First-principles data

Q: What does PBEsol+D3(BJ) give for Ge3Ga3Sb3Se2S in P31m (remark: doubtful: it relaxed to a cell whose proportions differ from the given one's by over 8%)?
A: The mixing enthalpy with respect to P3m1 GeGaSbSe and P3m1 GeGaSbS is -0.966 meV per atom.